HgSn$_2$Pb$_2$S$_5$ [Cm], biaxial ε$_∥$ = +1.5%, (010) plane | hybrid DFT (HSE06) (remark: without LO-TO splitting) | highest Γ-point phonon frequency: 339 cm^-1
AgRb$_4$H$_5$ [R$\bar{3}$m] | PET-MAD-S 1.6+D3(BJ) (machine-learned potential) (remark: without LO-TO splitting) | highest Γ-point phonon frequency: 889 cm^-1